HSE06 + transition-state theory with r²SCAN prefactors run on a-Ga-Zn-O (Ga:Zn = 1:5) containing an O_i defect, averaged over sites (remark: a learned potential made the glass; not checked against measurements; it may sooner change its charge at some sites; a lower hop is often missed) finished: log10 of the lowest-barrier hop rate per second, charge -2, spare oxide ion moving on, at 100 °C = 3.0, log10 of the lowest-barrier hop rate per second, charge -2, spare oxide ion moving on, at 250 °C = 6.0, log10 of the lowest-barrier hop rate per second, charge -2, spare oxide ion moving on, at 400 °C = 7.6
HISS + transition-state theory with r²SCAN prefactors run on interstitial H in amorphous In2O3 (in cells of 150 atoms), averaged over sites (remark: a learned potential made the glass; not checked against measurements) finished: log10 k_hop(100 °C) in s⁻¹, minimum-E_a H⁺ transfer to a neighbouring O, defect charge +1 = 2.9, log10 k_hop(250 °C) in s⁻¹, minimum-E_a H⁺ transfer to a neighbouring O, defect charge +1 = 5.8, log10 k_hop(400 °C) in s⁻¹, minimum-E_a H⁺ transfer to a neighbouring O, defect charge +1 = 7.4
HISS + transition-state theory with r²SCAN prefactors run on Cl on O's site in amorphous In-Ga-Zn oxide (In:Ga:Zn = 2:3:1), mean over sites (remark: a learned potential made the glass; not checked against measurements; a lower hop is often missed; one hop doesn't show how mobile it is) finished: log₁₀(k/s⁻¹) for the lowest-barrier Cl hop to another site, q = +1, 100 °C = -5.5, log₁₀(k/s⁻¹) for the lowest-barrier Cl hop to another site, q = +1, 250 °C = -0.1, log₁₀(k/s⁻¹) for the lowest-barrier Cl hop to another site, q = +1, 400 °C = 2.9
HSE06 (relaxed in HSE06) + transition-state theory with r²SCAN prefactors run on F_O defect in a-In-Zn-O (In/Zn = 1/1), averaged over sites (remark: a learned potential made the glass; not checked against measurements; a lower hop is often missed; one hop doesn't show how mobile it is) finished: log₁₀(k/s⁻¹) for the lowest-barrier F hop to another site, q = +1, 100 °C = -10.8, log₁₀(k/s⁻¹) for the lowest-barrier F hop to another site, q = +1, 250 °C = -4.0, log₁₀(k/s⁻¹) for the lowest-barrier F hop to another site, q = +1, 400 °C = -0.1
DD-PBE0 + transition-state theory with r²SCAN prefactors run on a-In-Hf-O (In:Hf = 5:1) containing an H_i defect, averaged over sites (remark: a learned potential made the glass; not checked against measurements; only 7 of 18 sites gave a value; in r2SCAN it would probably ionise first at some sites; a larger cell would probably lower r2SCAN's barrier at some sites) finished: log₁₀ Γ (Γ in s⁻¹), minimum-barrier hop from metal-bonded H to hydroxyl, charge -1, T = 100 °C = 2.6, log₁₀ Γ (Γ in s⁻¹), minimum-barrier hop from metal-bonded H to hydroxyl, charge -1, T = 250 °C = 5.5, log₁₀ Γ (Γ in s⁻¹), minimum-barrier hop from metal-bonded H to hydroxyl, charge -1, T = 400 °C = 7.2
HSE06 (relaxed in HSE06) + transition-state theory with r²SCAN prefactors run on interstitial H in amorphous In-W oxide (In:W = 14:1), mean over sites (remark: a learned potential made the glass; not checked against measurements; in r2SCAN it would probably ionise first at most sites) finished: common logarithm of the jump frequency in s⁻¹ for the lowest-barrier H migration step among metal cations, charge state -1, at 100 °C = 0.8, common logarithm of the jump frequency in s⁻¹ for the lowest-barrier H migration step among metal cations, charge state -1, at 250 °C = 4.3, common logarithm of the jump frequency in s⁻¹ for the lowest-barrier H migration step among metal cations, charge state -1, at 400 °C = 6.3
HSE06 (relaxed in HSE06) + transition-state theory with r²SCAN prefactors run on interstitial O in amorphous Ga-Zn oxide (Ga:Zn = 1:2), mean over sites (remark: a learned potential made the glass; not checked against measurements; it may sooner change its charge at most sites; a lower hop is often missed) finished: log10 Γ for the lowest-barrier hop of the O–O bond onto a different pair of O, Γ in s⁻¹, q = 0, 100 °C = -7.0, log10 Γ for the lowest-barrier hop of the O–O bond onto a different pair of O, Γ in s⁻¹, q = 0, 250 °C = -1.2, log10 Γ for the lowest-barrier hop of the O–O bond onto a different pair of O, Γ in s⁻¹, q = 0, 400 °C = 2.0
HISS + transition-state theory with r²SCAN prefactors run on doubly H-occupied O vacancy in amorphous indium gallium zinc oxide (In:Ga:Zn = 3:2:1), averaged over sites (remark: a learned potential made the glass; not checked against measurements; in r2SCAN it would probably ionise first at some sites; leaves out hops that are too fast for the theory, which lowers the mean) finished: common logarithm of the jump frequency in s⁻¹ for the lowest-barrier H migration step among metal cations, charge state 0, at 100 °C = 0.4